DFT results

At the PBEsol level, substitutional gallium on the silicon site (site 2 of 2) in MoSi7C8 (I-4m2) (1/14 substitution) shows a substitution energy of 0.84 eV.
At the r²SCAN level, a neutral tantalum-on-niobium antisite defect (site 2 of 5) in TaNb7P8 (Amm2) (32-atom supercell, referenced to the pure elements) shows a formation energy E_f of 0.17 eV.
At the HSE03 level, a neutral aluminum-on-copper antisite defect in TaCu2Al (P4/mmm) (32-site supercell) shows a DOS within ~0.4 eV of E_F of 0.362 states/eV per atom.
At the WC level, substitutional chlorine on the sulfur site in Y2SiS (I41/amd) (25% Cl substitution) shows a DOS within ~0.4 eV of E_F of 0.216 states/eV per atom.
At the SevenNet-0 (machine-learned potential) level, a neutral O interstitial in KIBr6 (P-1) (24-atom cell, from the pure elements) shows a formation energy E_f of 0.17 eV.
According to PBEsol, the (001) facet of SrPO3F (P21/c) (d_slab = 3.4 Å) has a surface energy γ of 0.30 J/m².
According to HSE06, Ca4Ag2AuBi (R-3m) has a second-order elastic constant C33 of 48.45 GPa, a second-order elastic constant C44 of 19.32 GPa, a ν_VRH of 0.292, a polycrystalline longitudinal elastic wave velocity v_l of 3.189 km/s, a transverse sound velocity v_t of the polycrystalline aggregate of 1.728 km/s and a Θ_D (elastic) of 191.8 K.
At the PBEsol level, As substituting for S (next to 1 Bi and 2 In) in Bi2InS4I (C2/m) (1 in 24) shows a total spin magnetic moment of the cell of 0.988 Bohr magnetons and a largest on-site spin moment of 0.231 Bohr magnetons.